Simulation summary

the RPA on a reaction (on r²SCAN's orbitals) run on TaN (space group P-62m), reaction: release_N2 finished: energy to give off N2 by the RPA = 4.19 eV per molecule